Calculated properties

When CrGe₂SeS₂ (No. 71) is calculated with r2SCAN, the volume is 19 Å³/atom.